First-principles data

r2SCAN+rVV10 run on F/Si(100)-(2×1) with F-Si-Si-F dimers, etch step (*Si)2(*SiF)SiF + F2(g) → (*Si)2SiF2 + *SiF2 (F2 breaking the Si-Si dimer bond; biaxially strained by +2%), A_cell = 1.23 nm² finished: ZPE(product) − ZPE(separated reactants) = 0.09 eV
r2SCAN+rVV10 run on otherwise hydrogen-covered Si₀.₅Ge₀.₅(001)-(2×1) surface, epitaxially strained to the Si lattice parameter (−2.0%), reaction Cl* + H* → HCl(g) (recombinative desorption) at neighbouring atoms of two dimers in one row (Si-Cl and Si-H), in-plane supercell area 2.36 nm² (remark: one random arrangement of the alloy) finished: change in zero-point energy on reaction to the separated products = -0.08 eV